Computed values

Q: What does r2SCAN give for rock-salt zinc oxide in Fm-3m (remark: doubtful: it includes the strain energy of another functional's geometry)?
A: The relative energy E_rel (reference: P42/mnm structure) is 81.75 meV atom⁻¹.

Task: estimate the PBEsol+D3(BJ) result for wurtzite beryllium oxide.
Answer: relative energy E_rel (reference: P42/mnm structure) -25.05 meV atom⁻¹